Computed values

orthorhombic HoMn2PN [Cmcm] | DFT (r2SCAN) (remark: 4f moments left out) | magnetic moment 0.00 μB per atom
orthorhombic Hf2ZrSnN [Cmcm] | DFT (r2SCAN) | magnetic moment 0.00 μB per atom
Mn2Rh [Cmcm] | DFT (r2SCAN) | magnetic moment 0.00 μB per atom
tetragonal Na2HgGeTe4 [I-42m] | HSEsol | magnetic moment 0.00 μB per atom
orthorhombic PrSn2 [Cmmm] | DFT (r2SCAN) (remark: 4f moments left out) | magnetic moment 0.00 μB per atom
tetragonal palladium silicide [I4/mmm] | DFT (r2SCAN) | magnetic moment 0.00 μB per atom
NaLiZnSe2 [P3m1] | DFT (r2SCAN) | magnetic moment 0.00 μB per atom
hexagonal titanium monosulfide [P-6m2] | r²SCAN+rVV10 | magnetic moment 0.00 μB per atom